Calculated properties

Calculations on Sn_{Sb} in F6Rb3Sb (R3) (1 in 4) with AM05 yield a theoretical max. energy gap near EF of 2.175 eV and a theoretical gap between the highest occupied and lowest unoccupied levels of 0.236 eV.
Calculations on Ir2CoAl (P3m1) with hybrid DFT (HSE06) yield an electronic DOS in a window of about ±0.2 eV centered on the Fermi energy of 0.393 states/eV per atom and a spin polarization P close to the Fermi level of 13.03 %.
With MACE-MPA-0 (machine-learned potential), we obtain for Ta substituting for Nb (site 1 of 2) in Nb2WMo4 (R3m) (1 in 8) a substitutional energy of -0.1 eV.
With BEEF-vdW, we obtain for BiCoCuIn(0 1 0) (Pmc21) (5.5 Å film) a net magnetization of 0.2 μB/atom.
With DFT (r2SCAN), we obtain for AsNi2PPd2 (P4mm) an electronic DOS in a window of about ±0.4 eV centered on the Fermi energy of 0.622 states/eV per atom, a single-crystal elastic constant C11 of 175.9 GPa, a single-crystal elastic constant C12 of 139.2 GPa, a single-crystal elastic constant C13 of 150.0 GPa, a single-crystal elastic constant C33 of 241.6 GPa and a single-crystal elastic constant C44 of 9.10 GPa.
With DFT (LDA), we obtain for a film, in (001) orientation, of MnSi2 (about 15 Å thick) a vacuum work function of 4.7 eV.
Calculations on Heusler Cu2GaSc(1 1 0) (Fm-3m) (4.3 Å film) with r2SCAN+SOC yield an electronic DOS in a window of about ±0.2 eV centered on the Fermi energy of 0.452 states/eV per atom.
Calculations on Br_{S} (site 2 of 2) in S2SeZn3 (P-4m2) (1 in 16) with DFT (r2SCAN) yield a cell parameter a of 3.907 Å, a c lattice constant of 16.52 Å, a ⟨dNN⟩ (dopant site, 4-fold coordination) of 2.671 Å and a per-atom volume change ΔV/V0 of 2.102 %.
With BEEF-vdW, we obtain for bcc Nb an electronic DOS in a window of about ±0.4 eV centered on the Fermi energy of 1.510 states/eV per atom.
With hybrid DFT (HSE06), we obtain for Sb3Y2Zr(0 0 1) (I4/mmm) (9.0 Å film) (remark: doubtful: it includes the strain energy of another functional's geometry) a γ_surf of 0.6 J m-2.
With DFT (PBEsol), we obtain for Al8As7Cd2PS2 (Pm) (remark: doubtful) an electron effective mass m* of 0.34 m_0.
Calculations on AlFe3Ga (R-3m) with DFT (PBEsol) yield a net magnetization of 1.1 μB/atom.
With hybrid DFT (HSE06), we obtain for BIr6Y2 (Fm-3m) an enthalpy of formation of -0.8 eV per atom.
With AM05, we obtain for Ga_{Cd} in AgCdCuSiTe4 (I-4) (1 in 5) (remark: doubtful) a total magnetic moment per cell of 0.000 μB and a maximum site-projected spin moment of 0.000 μB.
Calculations on AlMgNiRu(1 1 0) (F-43m) (4.2 Å film) with DFT (PBEsol) yield a vacuum work function of 4.0 eV.
Calculations on Na3Te4V (R3m) with r2SCAN+D3(BJ)-ATM yield a theoretical band-gap energy of 0.3 eV.